Calculated properties

crystal, symmetry, method, result
Sn3GeS6Se2, P3m1, mBEEF, hole mass (harmonic mean over directions) 0.555 m_e
Sr4Po3S, Pm-3m, optB88-vdW, hole mass (harmonic mean over directions) 0.293 m_e; shear modulus (Hill average) 21.85 GPa; Young's modulus (Hill average) 54.10 GPa; highest zone-centre vibration of the computed cell 136.7 cm⁻¹; Poisson's ratio (Hill average) 0.238; longitudinal speed of sound in a polycrystal 3.359 km/s
MgHgSn2As4, No. 82, r2SCAN+rVV10, volume 27.7 Å³/atom
Ba2SrAs2, No. 164, HSE06, lowest optical phonon at the zone centre (negative if imaginary) 71.72 cm⁻¹